compound; symmetry; functional; result
CdRb8Br10F40; I422; hybrid DFT (HSE06); calculated least direct gap 4.73 eV
ferroelectric LiTaO3; R3c; DFT (r2SCAN); "highest vibration at Γ, without the longitudinal shift 917 cm⁻¹; scattering efficiency of the strongest Raman line between 120 and 400 cm⁻¹ 399.2 10⁻⁹ per cm and steradian; scattering efficiency of all the Raman lines between 120 and 400 cm⁻¹, longitudinal ones aside 1393.8 10⁻⁹ per cm and steradian; share of the strongest Raman line between 120 and 400 cm⁻¹ in the spectrum's area 18 %"